DFT results

r2SCAN+U predicts that CoRh3O6 (space group #7) has a maximum local magnetic moment of 2.48 Bohr magnetons, a magnetic polarization J of 0.23 T, a Fermi-level spin polarization magnitude of 99 % and an energetic preference for ferromagnetism over the lowest-lying alternative ordering of 27 meV per magnetic atom.
r²SCAN gives AgMg2(PO4)2 (space group #14) (remark: the magnetic order is undecided) a maximum local magnetic moment of 0.48 Bohr magnetons, a magnetic polarization J of 0.08 T and an energetic preference for ferromagnetism over the lowest-lying alternative ordering of 0.0 meV per magnetic atom.
r²SCAN predicts that V5Si3 (space group C2/m) (remark: the magnetic order is undecided) has a maximum local magnetic moment of 0.60 Bohr magnetons, a magnetic polarization J of 0.00 T, a Fermi-level spin polarization magnitude of 0.00 % and an energetic preference for ferromagnetism over the lowest-lying alternative ordering of -3 meV per magnetic atom.
r²SCAN gives MnFe5Ga2N8 (space group P-42m) a maximum local magnetic moment of 3.29 Bohr magnetons, a magnetic polarization J of 0.07 T, a Fermi-level spin polarization magnitude of 100 % and an energetic preference for ferromagnetism over the lowest-lying alternative ordering of -517.4 meV per magnetic atom.
r2SCAN+U predicts that ZnCo3Fe7GeO16 (space group Cm) has a maximum local magnetic moment of 3.98 Bohr magnetons, a magnetic polarization J of 1.20 T and an energetic preference for ferromagnetism over the lowest-lying alternative ordering of -60 meV per magnetic atom.
r2SCANh predicts that SrFe4O7 (space group #163) has a maximum local magnetic moment of 3.93 Bohr magnetons, a magnetic polarization J of 0.00 T and an energetic preference for ferromagnetism over the lowest-lying alternative ordering of -311 meV per magnetic atom.
r2SCAN+U predicts that Cr3WO6 (space group #146) has a maximum local magnetic moment of 2.50 Bohr magnetons, a magnetic polarization J of 0.00 T and an energetic preference for ferromagnetism over the lowest-lying alternative ordering of -179.5 meV per magnetic atom.
r²SCAN gives VWSi2 (space group #6) a maximum local magnetic moment of 0.95 Bohr magnetons, a magnetic polarization J of 0.00 T, a Fermi-level spin polarization magnitude of 0.00 % and an energetic preference for ferromagnetism over the lowest-lying alternative ordering of -13 meV per magnetic atom.
r2SCAN+U gives vanadium dioxide (space group #60) a maximum local magnetic moment of 0.88 Bohr magnetons, a magnetic polarization J of 0.40 T, a Fermi-level spin polarization magnitude of 100 % and an energetic preference for ferromagnetism over the lowest-lying alternative ordering of 18 meV per magnetic atom.
r²SCAN gives MnV11N6H2 (space group #6) a maximum local magnetic moment of 2.85 Bohr magnetons, a magnetic polarization J of 0.20 T, a Fermi-level spin polarization magnitude of 4 % and an energetic preference for ferromagnetism over the lowest-lying alternative ordering of 4 meV per magnetic atom.
r2SCAN+U gives iron(II) chromate (space group #109) a maximum local magnetic moment of 3.63 Bohr magnetons, a magnetic polarization J of 1.21 T, a Fermi-level spin polarization magnitude of 100 % and an energetic preference for ferromagnetism over the lowest-lying alternative ordering of 36 meV per magnetic atom.
r2SCAN+U gives NiPd2O3 (space group #62) a maximum local magnetic moment of 1.59 Bohr magnetons, a magnetic polarization J of 0.00 T and an energetic preference for ferromagnetism over the lowest-lying alternative ordering of -8 meV per magnetic atom.
r²SCAN predicts that MgRu (space group #194) (remark: the magnetic order is undecided) has a maximum local magnetic moment of 0.37 Bohr magnetons, a magnetic polarization J of 0.13 T, a Fermi-level spin polarization magnitude of 45 % and an energetic preference for ferromagnetism over the lowest-lying alternative ordering of 0.0 meV per magnetic atom.
r²SCAN gives NbV5AuSn (space group #25) (remark: the magnetic order is undecided) a maximum local magnetic moment of 1.52 Bohr magnetons, a magnetic polarization J of 0.10 T, a Fermi-level spin polarization magnitude of 2 % and an energetic preference for ferromagnetism over the lowest-lying alternative ordering of -50 meV per magnetic atom.
r²SCAN predicts that Sr6CoRuSi (space group #63) has a maximum local magnetic moment of 1.85 Bohr magnetons, a magnetic polarization J of 0.00 T, a Fermi-level spin polarization magnitude of 0.00 % and an energetic preference for ferromagnetism over the lowest-lying alternative ordering of -27 meV per magnetic atom.
r2SCAN+U predicts that SrMnGa2O6 (space group #15) has a maximum local magnetic moment of 2.58 Bohr magnetons, a magnetic polarization J of 0.00 T and an energetic preference for ferromagnetism over the lowest-lying alternative ordering of -3 meV per magnetic atom.
r²SCAN predicts that Cr2Mn4GeSiC2 (space group #38) has a maximum local magnetic moment of 2.59 Bohr magnetons, a magnetic polarization J of 0.00 T, a Fermi-level spin polarization magnitude of 2 % and an energetic preference for ferromagnetism over the lowest-lying alternative ordering of -4 meV per magnetic atom.
r²SCAN predicts that BaLa5Ga3 (space group #2) (remark: the magnetic order is undecided) has a maximum local magnetic moment of 0.13 Bohr magnetons, a magnetic polarization J of 0.04 T and a Fermi-level spin polarization magnitude of 5 %.
r2SCAN+U gives FeSi2O6 (space group #15) a maximum local magnetic moment of 3.34 Bohr magnetons, a magnetic polarization J of 0.00 T and an energetic preference for ferromagnetism over the lowest-lying alternative ordering of -95 meV per magnetic atom.
r²SCAN gives LaFe2GeC (space group Cmcm) a maximum local magnetic moment of 2.32 Bohr magnetons, a magnetic polarization J of 0.00 T, a Fermi-level spin polarization magnitude of 0.00 % and an energetic preference for ferromagnetism over the lowest-lying alternative ordering of -187 meV per magnetic atom.
r²SCAN gives MgMn4Ge3 (space group #162) (remark: the magnetic order is undecided) a maximum local magnetic moment of 3.74 Bohr magnetons, a magnetic polarization J of 1.30 T, a Fermi-level spin polarization magnitude of 12 % and an energetic preference for ferromagnetism over the lowest-lying alternative ordering of 1 meV per magnetic atom.
r2SCAN+rVV10 predicts that BiInNbTe5 (space group P1) (remark: the magnetic order is undecided) has a maximum local magnetic moment of 0.66 Bohr magnetons, a magnetic polarization J of 0.04 T, a Fermi-level spin polarization magnitude of 39 % and an energetic preference for ferromagnetism over the lowest-lying alternative ordering of 0.0 meV per magnetic atom.
r2SCAN+U gives Mn5GeO12 (space group #65) a maximum local magnetic moment of 2.54 Bohr magnetons, a magnetic polarization J of 0.00 T and an energetic preference for ferromagnetism over the lowest-lying alternative ordering of -25.9 meV per magnetic atom.
r2SCAN+rVV10 predicts that TiGeNbTe4 (space group #1) has a maximum local magnetic moment of 0.26 Bohr magnetons, a magnetic polarization J of 0.00 T and an energetic preference for ferromagnetism over the lowest-lying alternative ordering of -8 meV per magnetic atom.
r2SCAN+U predicts that Na2Co2WO6 (space group R3m) has a maximum local magnetic moment of 2.45 Bohr magnetons, a magnetic polarization J of 0.00 T and an energetic preference for ferromagnetism over the lowest-lying alternative ordering of -65.5 meV per magnetic atom.
r²SCAN predicts that CoIr (space group #62) has a maximum local magnetic moment of 1.92 Bohr magnetons, a magnetic polarization J of 0.96 T, a Fermi-level spin polarization magnitude of 2 % and an energetic preference for ferromagnetism over the lowest-lying alternative ordering of 68 meV per magnetic atom.
r2SCAN+U gives MnV2O4F2 (space group #136) a maximum local magnetic moment of 3.98 Bohr magnetons, a magnetic polarization J of 0.85 T and an energetic preference for ferromagnetism over the lowest-lying alternative ordering of 27 meV per magnetic atom.
r²SCAN predicts that Fe2IrB2 (space group #127) has a maximum local magnetic moment of 2.71 Bohr magnetons, a magnetic polarization J of 0.00 T, a Fermi-level spin polarization magnitude of 0.00 % and an energetic preference for ferromagnetism over the lowest-lying alternative ordering of -28 meV per magnetic atom.
r²SCAN gives Ni2Pd3 (space group #139) (remark: the magnetic order is undecided) a maximum local magnetic moment of 0.90 Bohr magnetons, a magnetic polarization J of 0.39 T, a Fermi-level spin polarization magnitude of 52 % and an energetic preference for ferromagnetism over the lowest-lying alternative ordering of 3 meV per magnetic atom.
r2SCAN+U+rVV10 gives TiSnO2 (space group #10) (remark: the magnetic order is undecided) a maximum local magnetic moment of 0.23 Bohr magnetons, a magnetic polarization J of 0.01 T, a Fermi-level spin polarization magnitude of 15 % and an energetic preference for ferromagnetism over the lowest-lying alternative ordering of 0.0 meV per magnetic atom.
r²SCAN predicts that FeCoAl2 (space group #74) has a maximum local magnetic moment of 2.33 Bohr magnetons, a magnetic polarization J of 0.00 T, a Fermi-level spin polarization magnitude of 0.00 % and an energetic preference for ferromagnetism over the lowest-lying alternative ordering of -24.5 meV per magnetic atom.
r²SCAN predicts that Gd3O4 (space group P21/c) has a maximum local magnetic moment of 6.89 Bohr magnetons, a magnetic polarization J of 0.17 T and an energetic preference for ferromagnetism over the lowest-lying alternative ordering of -30 meV per magnetic atom.